Computed values

We ran DFT (r2SCAN) on a neutral Sc vacancy (next to 1 Au, 3 S and 2 Se) in Sc4AuSeS2 (P2/m) (32-atom cell, from the pure elements) and found that its formation energy E_f is 1.51 eV.